First-principles data

## MgSb2Se4(001) surface (#62)
r2SCAN results
E_surf: 0.2 J m-2